DFT results

Ir(Cu) Σ11 (113)/[1-10] symmetric tilt grain boundary, fcc Ir host with Cu at the boundary, segregation site: most compressed Ir, boundary area per solute atom = 0.86 nm² by r2SCAN (remark: this method missed its lab check) -> segregation energy ΔE_seg from a bulk Ir substitutional site (negative if bound) -0.08 eV